1. W2Zn2SrBa3O12 (R3m, #160): r2SCAN O 2p orbital occupancy per atom 5.1, barycentre of the filled part of the O 2p band referenced to the valence band edge Ev -2.08 eV
2. Bi2IrZr6 (P-62m, #189): r2SCAN Bi 6p orbital occupancy per atom 3.6, band center ε_6p − EF of occupied Bi states -3.53 eV
3. ScLaSrO4 (I4mm, #107): r2SCAN La 5d orbital occupancy per atom 1.2, barycentre of the filled part of the La 5d band referenced to the valence band edge Ev -1.88 eV, La 4f orbital occupancy per atom 0.2, barycentre of the filled part of the La 4f band referenced to the valence band edge Ev -1.14 eV, Sc 3d orbital occupancy per atom 1.2, barycentre of the filled part of the Sc 3d band referenced to the valence band edge Ev -2.28 eV
4. C14H12MnN2O6 (P2_1/c, #14): r2SCAN+rVV10 N 2p orbital occupancy per atom 3.0, barycentre of the filled part of the N 2p band referenced to the valence band edge Ev -4.84 eV, H 1s orbital occupancy per atom 0.6, barycentre of the filled part of the H 1s band referenced to the valence band edge Ev -7.11 eV, Mn 3d orbital occupancy per atom 5.2, barycentre of the filled part of the Mn 3d band referenced to the valence band edge Ev -1.70 eV
5. Co2Tl3KCl8 (P-3m1, #164): r2SCAN+U+rVV10 K 3p orbital occupancy per atom 6.0, barycentre of the filled part of the K 3p band referenced to the valence band edge Ev -11.66 eV, Tl 6s orbital occupancy per atom 1.9, barycentre of the filled part of the Tl 6s band referenced to the valence band edge Ev -3.27 eV, Tl 6p orbital occupancy per atom 0.6, Co 3d orbital occupancy per atom 7.2
6. Ni3V2 (Cmcm, #63): r2SCAN V 3d orbital occupancy per atom 4.0, band center ε_3d − EF of occupied V states -2.18 eV, Ni 3d orbital occupancy per atom 8.8, band center ε_3d − EF of occupied Ni states -2.39 eV
7. Rb2Sc2US6 (C2/m): r2SCAN+rVV10 Rb 4p orbital occupancy per atom 6.0, barycentre of the filled part of the Rb 4p band referenced to the valence band edge Ev -11.41 eV, Sc 3d orbital occupancy per atom 1.6, U 6d orbital occupancy per atom 2.4, U 5f orbital occupancy per atom 2.9, barycentre of the filled part of the U 5f band referenced to the valence band edge Ev -0.74 eV
8. SrCu4Au8 (I4/mmm): r2SCAN Cu 3d orbital occupancy per atom 9.8, band center ε_3d − EF of occupied Cu states -2.56 eV, Au 5d orbital occupancy per atom 9.8, band center ε_5d − EF of occupied Au states -4.48 eV
9. FeMnGe (Pnma, #62): r2SCAN Ge 4p orbital occupancy per atom 3.3, band center ε_4p − EF of occupied Ge states -4.28 eV
10. C2H10ClFeN6O3S2 (P-1, #2): r2SCAN+rVV10 N 2p orbital occupancy per atom 3.7, barycentre of the filled part of the N 2p band referenced to the valence band edge Ev -6.29 eV, H 1s orbital occupancy per atom 0.5, barycentre of the filled part of the H 1s band referenced to the valence band edge Ev -8.35 eV, S 3p orbital occupancy per atom 4.4, barycentre of the filled part of the S 3p band referenced to the valence band edge Ev -2.29 eV
11. Sr2PtScO6 (C2/m): r2SCAN Pt 5d orbital occupancy per atom 7.3, band center ε_5d − EF of occupied Pt states -4.66 eV, Sc 3d orbital occupancy per atom 1.3, band center ε_3d − EF of occupied Sc states -3.29 eV, O 2p orbital occupancy per atom 5.0, band center ε_2p − EF of occupied O states -2.76 eV
12. Mn3Ag4CsCl12 (R32, #155): r2SCAN+U+rVV10 Cs 5p orbital occupancy per atom 6.0, band center ε_5p − EF of occupied Cs states -7.20 eV, Ag 4d orbital occupancy per atom 9.9, band center ε_4d − EF of occupied Ag states -2.09 eV, Mn 3d orbital occupancy per atom 5.2, band center ε_3d − EF of occupied Mn states -3.32 eV
13. Ca2MgAg2 (P4/mbm): r2SCAN Ag 4d orbital occupancy per atom 9.9, band center ε_4d − EF of occupied Ag states -5.21 eV
14. GdRb2F6 (P-62m, #189): r2SCAN Rb 4p orbital occupancy per atom 6.0, band center ε_4p − EF of occupied Rb states -6.76 eV, Gd 5d orbital occupancy per atom 0.9, band center ε_5d − EF of occupied Gd states -2.11 eV, Gd 4f orbital occupancy per atom 7.0, band center ε_4f − EF of occupied Gd states -0.47 eV
15. BaNbSbO6 (P-31c): r2SCAN Sb 5p orbital occupancy per atom 1.0, barycentre of the filled part of the Sb 5p band referenced to the valence band edge Ev -4.11 eV, O 2p orbital occupancy per atom 5.0, barycentre of the filled part of the O 2p band referenced to the valence band edge Ev -1.79 eV
16. Ru2FeTa3 (Cmmm, #65): r2SCAN Ta 5d orbital occupancy per atom 3.9, band center ε_5d − EF of occupied Ta states -3.26 eV, Fe 3d orbital occupancy per atom 6.8, band center ε_3d − EF of occupied Fe states -2.41 eV, Ru 4d orbital occupancy per atom 7.3, band center ε_4d − EF of occupied Ru states -3.63 eV
17. C12H12Br2N4O3 (P2_1, #4): r2SCAN+rVV10 N 2p orbital occupancy per atom 3.5, barycentre of the filled part of the N 2p band referenced to the valence band edge Ev -5.27 eV, Br 4p orbital occupancy per atom 5.0, barycentre of the filled part of the Br 4p band referenced to the valence band edge Ev -2.89 eV
18. SnInIr (F-43m, #216): r2SCAN Ir 5d orbital occupancy per atom 8.3, band center ε_5d − EF of occupied Ir states -2.59 eV, In 5s orbital occupancy per atom 1.1, band center ε_5s − EF of occupied In states -6.15 eV, In 5p orbital occupancy per atom 1.9, band center ε_5p − EF of occupied In states -4.00 eV
19. Pd4Nb5As4 (I4/m, #87): r2SCAN As 4p orbital occupancy per atom 3.6, band center ε_4p − EF of occupied As states -5.02 eV
20. IrMnBi2O8 (Cmmm, #65): r2SCAN+U Bi 6s orbital occupancy per atom 1.4, band center ε_6s − EF of occupied Bi states -9.34 eV, Bi 6p orbital occupancy per atom 1.1, band center ε_6p − EF of occupied Bi states -5.50 eV, Mn 3d orbital occupancy per atom 4.9, band center ε_3d − EF of occupied Mn states -3.98 eV
21. C16H17NO4 (P2_1, #4): r2SCAN+rVV10 N 2p orbital occupancy per atom 3.8, barycentre of the filled part of the N 2p band referenced to the valence band edge Ev -5.14 eV
22. GaPd2CaSi (P4/nmm, #129): r2SCAN Si 3p orbital occupancy per atom 3.1, band center ε_3p − EF of occupied Si states -3.42 eV
23. Zn5Ag2Y (Immm, #71): r2SCAN Y 4d orbital occupancy per atom 2.5, band center ε_4d − EF of occupied Y states -2.00 eV, Ag 4d orbital occupancy per atom 9.8, band center ε_4d − EF of occupied Ag states -5.34 eV, Zn 3d orbital occupancy per atom 10, band center ε_3d − EF of occupied Zn states -7.54 eV
24. CsBiO3 (R-3): r2SCAN O 2p orbital occupancy per atom 5.0, barycentre of the filled part of the O 2p band referenced to the valence band edge Ev -1.25 eV
25. Hf2ScYN4 (Imma, #74): r2SCAN Y 4d orbital occupancy per atom 1.7, band center ε_4d − EF of occupied Y states -4.27 eV, Sc 3d orbital occupancy per atom 1.5, band center ε_3d − EF of occupied Sc states -3.79 eV, Hf 5d orbital occupancy per atom 2.2, band center ε_5d − EF of occupied Hf states -4.69 eV
26. AlCoFeZr (F-43m, #216): r2SCAN Zr 4d orbital occupancy per atom 3.3, band center ε_4d − EF of occupied Zr states -2.31 eV, Fe 3d orbital occupancy per atom 6.9, band center ε_3d − EF of occupied Fe states -1.63 eV, Co 3d orbital occupancy per atom 7.9, band center ε_3d − EF of occupied Co states -1.89 eV
27. Zn4La2CaSi4 (Immm, #71): r2SCAN Si 3p orbital occupancy per atom 3.6, band center ε_3p − EF of occupied Si states -2.95 eV
28. FeBa2Cl6 (P2_1/c, #14): r2SCAN+U+rVV10 Ba 5p orbital occupancy per atom 6.0, barycentre of the filled part of the Ba 5p band referenced to the valence band edge Ev -11.54 eV, Fe 3d orbital occupancy per atom 6.2, barycentre of the filled part of the Fe 3d band referenced to the valence band edge Ev -3.41 eV, Cl 3p orbital occupancy per atom 5.7, barycentre of the filled part of the Cl 3p band referenced to the valence band edge Ev -2.35 eV
29. NpBaK2F8 (I-4m2, #119): r2SCAN+U Np 5f orbital occupancy per atom 3.6, barycentre of the filled part of the Np 5f band referenced to the valence band edge Ev -0.61 eV, F 2p orbital occupancy per atom 5.6, barycentre of the filled part of the F 2p band referenced to the valence band edge Ev -3.01 eV
30. HfLa3Tl3Se8 (R-3m, #166): r2SCAN+rVV10 Tl 6s orbital occupancy per atom 1.9, barycentre of the filled part of the Tl 6s band referenced to the valence band edge Ev -4.48 eV, Tl 6p orbital occupancy per atom 0.9, La 5d orbital occupancy per atom 1.8, La 4f orbital occupancy per atom 0.2, barycentre of the filled part of the La 4f band referenced to the valence band edge Ev -1.49 eV
31. SnGa3Ba2 (Fmmm, #69): r2SCAN Ba 5p orbital occupancy per atom 6.0, band center ε_5p − EF of occupied Ba states -13.80 eV, Ga 4s orbital occupancy per atom 1.2, band center ε_4s − EF of occupied Ga states -6.50 eV, Ga 4p orbital occupancy per atom 2.6, band center ε_4p − EF of occupied Ga states -2.31 eV
32. Ni2Sn2Sb (P21/m): r2SCAN Ni 3d orbital occupancy per atom 9.0, band center ε_3d − EF of occupied Ni states -2.11 eV, Sn 5s orbital occupancy per atom 1.6, band center ε_5s − EF of occupied Sn states -7.35 eV, Sn 5p orbital occupancy per atom 2.6, band center ε_5p − EF of occupied Sn states -3.76 eV